First-principles data

## CrP2O7 (P2_1, No. 4)
r²SCAN+U results
thermal-conductivity-weighted median phonon mean free path Λ_50 at 300 K (Boltzmann transport, r2SCAN with Hubbard U): 19.2 nm
Γ_4ph/Γ_total of heat-carrying phonons at 300 K (r2SCAN+U, BTE): 17.8 %
enhancement of lattice thermal conductivity by isotopic purification at 300 K (r2SCAN+U): 0.13 %

## HfTi4N4 (I4/m)
Ziman's formula (on r²SCAN's electron-phonon coupling, with PBEsol's spin-orbit correction) results
temperature coefficient of the phonon-limited resistivity at 300 K (r2SCAN, with any spin-orbit correction): 0.449 % per K

## YNiIn (P-62m)
r²SCAN+rVV10 results
median-to-maximum ratio of the plasma frequencies along the three principal axes: 0.62
solar absorptance of a flat surface: 44 %
daylight transmittance at a film thickness of 200 nm: 0.00 %
negative of the ratio of the real to the imaginary part of the permittivity at 555 nm: 0.00
optical reflectance for 555 nm light: 55 %
polarised reflectance contrast ΔR at 555 nm: 2 points

## TaW7 (P4/mmm, No. 123)
the bands' velocities (r²SCAN, with PBEsol's spin-orbit correction) results
ħω_p (r²SCAN): 5.82 eV

## BiIn4Te3 (I4/mmm, No. 139)
the Boltzmann equation for a metal (r²SCAN, scaled by Ziman's formula, with PBEsol's spin-orbit correction) results
Ziman resistivity ρ_e-ph at T = 77 K (r²SCAN plus SOC correction, if any): 5.45 μΩ·cm

## SrZnCr(PO4)2 (P-1)
r²SCAN+U results
net spin moment: 0.00 Bohr magnetons per atom

## dihafnium nitride (Hf2N) (Pnnm, No. 58)
DFT-r2SCAN results
bulk resistivity at room temperature: 28.0 μΩ·cm

## Ta5NbC6 (C2/m, No. 12)
DFT-r2SCAN results
mean imaginary relative permittivity ε″ due to interband transitions in the 800–2500 nm range: 17.4
average 700–1350 nm optical absorption per particle volume for a small spherical nanoparticle in water: 3.6 μm² per μm³
average 400–700 nm optical absorption per particle volume for a small spherical nanoparticle in water: 27.8 μm² per μm³

## BaScO3 (Pm-3m, No. 221)
DFT-r2SCAN results
density ρ: 5.25 g cm⁻³
formation energy ΔE_cp relative to the most competing phases: 101 meV per atom
cohesion energy: 5.96 eV/atom
density of states at the Fermi energy: 0.69 per eV per atom

## Tm3Ru2Ge3 (Cmcm, No. 63)
DFT-r2SCAN results
density ρ: 9.99 g cm⁻³
formation energy ΔE_cp relative to the most competing phases: -13 meV per atom
density of states at the Fermi energy: 0.35 per eV per atom

## Cu3TaSe3S (R3m, No. 160)
DFT-HSE06 results
net spin moment: 0.00 Bohr magnetons per atom

## Bi8Se3 (R-3m, No. 166)
Boltzmann equation in r²SCAN+rVV10 results
remark: without scattering by electrons; metallic, and in good metals electrons carry most of the heat; the lattice part leaves out scattering by electrons, so may be too high
directionally averaged lattice thermal conductivity κ_L at 300 K from the r2SCAN phonon BTE: 1.32 W/(m·K)

## Mn2Co4NiSiB2 (P4/mbm, No. 127)
DFT-r2SCAN results
density ρ: 7.59 g cm⁻³
formation energy ΔE_cp relative to the most competing phases: 7 meV per atom
cohesion energy: 5.06 eV/atom
density of states at the Fermi energy: 0.25 per eV per atom

## Ti2Ge (I4/mcm, No. 140)
DFT-r2SCAN results
shear modulus of elasticity: 100 GPa
modulus of elasticity in tension: 242 GPa

## zirconium molybdate (ZrMo2O8) (Pmn2_1, No. 31)
r²SCAN+rVV10 results
net spin moment: 0.00 Bohr magnetons per atom

## La(CN2)F (Cmcm)
optB86b-vdW results
density ρ: 5.00 g cm⁻³
formation energy ΔE_cp relative to the most competing phases: -28 meV per atom

## Na2ZnPtO4 (P2/m, No. 10)
G0W0@r²SCAN results
G0W0 Fermi surface complexity factor for electrons: 1
minimum eigenvalue of the G0W0 electron effective mass tensor: 0.48 m_0
maximum eigenvalue of the G0W0 electron effective mass tensor: 0.75 m_0
assured electron complexity factor (G0W0): 1
assured m*_DOS,e (G₀W₀): 0.59 m_0

## PdTeCl2(001) slab (P-1, No. 2)
r²SCAN+rVV10 results
ionization potential (IP): 6.96 eV

## Zr8O2N3 (R-3m, No. 166), temperature: 300, mass of: O, mass: 21.0
Boltzmann equation in r²SCAN, with O's mass set to 21 results
mean fractional linewidth ⟨Γ/ω⟩ at T = 300 K from the phonon BTE (r2SCAN, one element assigned a different mass): 0.60 %
share of κ_lat due to interband phonon tunnelling at 300 K (r2SCAN, Boltzmann equation, mass substitution on one element): 1.00 %
four-phonon scattering fraction for heat-carrying modes at 300 K from the Boltzmann transport equation with r2SCAN and an altered atomic mass for one element: 4.0 %
Λ_50 at 300 K (phonon BTE, r2SCAN, mass of one element changed): 65.0 nm

## Li2ZnSiTe4 (I-42m, No. 121)
DFT-r2SCAN results
density ρ: 4.44 g cm⁻³
formation energy ΔE_cp relative to the most competing phases: 27 meV per atom
cohesion energy: 2.91 eV/atom

## TlCuZrSe3 (Cmcm)
DFT-r2SCAN results
net spin moment: 0.00 Bohr magnetons per atom

## W2Si (Fddd, No. 70)
DFT-r2SCAN results
median-to-maximum ratio of the plasma frequencies along the three principal axes: 0.83
solar absorptance of a flat surface: 40 %
daylight transmittance at a film thickness of 10 nm: 22 %
negative of the ratio of the real to the imaginary part of the permittivity at 633 nm: 0.00
optical reflectance for 633 nm light: 56 %
polarised reflectance contrast ΔR at 633 nm: 3 points

## MgCdZn2Se4 (I-42m), (001) surface
r²SCAN+rVV10 results
E_surf: 0.64 J m⁻²

## CuMn2Te4 (Fd-3m), (111) surface
DFT-r2SCAN results
work function φ: 4.75 eV

## gadolinium borate (GdBO3) (C2/c, No. 15)
DFT-HSE06 results
theoretical minimum vertical gap between the valence and conduction bands: 7.01 eV
theoretical band-gap energy (incl. SOC): 6.83 eV

## RaY2F8 (C2/m, No. 12)
DFT-r2SCAN results
lattice thermal conductivity κ_a at 300 K from r2SCAN BTE calculations: 2.94 W/(m·K)
phonon thermal conductivity along b at 300 K from r²SCAN Boltzmann transport calculations: 2.45 W/(m·K)
c-axis phonon thermal conductivity κ_ph at T = 300 K (Boltzmann transport equation, r²SCAN meta-GGA): 3.36 W/(m·K)
κ-weighted median phonon MFP (r2SCAN, BTE, 300 K): 12.2 nm
average LTC at 300 K excluding isotope scattering, from r2SCAN Boltzmann transport calculations: 2.89 W/(m·K)
Γ_4ph/Γ_total of heat-carrying phonons at 300 K (r2SCAN, BTE): 7.0 %

## ordered Cd0.6Zn0.4Te0.2Se0.8 (Imm2, No. 44)
phonons at Γ and the response to a field (r²SCAN+rVV10) results
DC dielectric constant specified in the AMSET settings: 10.2
effective PO phonon energy ħω_PO: 26 meV

## cadmium pyrotantalate (Cd2Ta2O7) (Fd-3m, No. 227)
DFT-r2SCAN results
heat of formation: -2.50 eV/atom

## NiPdF6 (R-3)
r²SCAN+U results
atomic volume: 11.7 A^3/atom

## Ba2AsCl(100) slab (I4_1/amd, No. 141)
DFT-r2SCAN results
ionization potential (IP): 2.98 eV

## BaGeS3 (P2_1/c, No. 14), gap: HSE06, wavelength: 589, thickness: 500
an independent-particle absorption spectrum (r²SCAN, shifted to HSE06's gap) results
theoretical absorption onset offset E_onset − E_g: 0.20 eV
n(589 nm): 2.30
birefringence at 589 nm: 0.145

## Bi2CuFeO6 (R3, No. 146)
HSE06, on the structure from r²SCAN+U results
electronic contribution to the dielectric constant: 9.28